Computed values

AlZn₂AgS₄ [I-42m, no. 121]
functional: r2SCAN
single-crystal elastic constant C11: 99.5 GPa
single-crystal elastic constant C12: 62.9 GPa
single-crystal elastic constant C13: 64.3 GPa
single-crystal elastic constant C33: 97.1 GPa
single-crystal elastic constant C44: 38.4 GPa
single-crystal elastic constant C66: 40.4 GPa